DFT results

Q: What does r2SCAN give for the (010) surface of KMg5Ga3 [Cmcm]?
A: The workfunction is 3.08 eV.

Q: What does r2SCAN give for the (01-18) facet of V5Ga2C3 [#166]?
A: The workfunction is 3.79 eV.

Q: What does r2SCAN give for the (023) surface of Dy3CuO [Cmcm]?
A: The workfunction is 3.36 eV.

Task: estimate the PBEsol result for the (001) facet of WPd2 [#71].
Answer: workfunction 5.21 eV